Computed values

With DFT-LDA, we obtain for intermetallic RuAgZn<sub>2</sub> (space group Fm-3m) a volume of 13.4 Å³ per atom.
Calculations on the calcium ruthenium silicide CaRuSi<sub>2</sub> (space group P4/mmm) with HSE06 hybrid DFT yield a calculated band gap of 0.00 eV.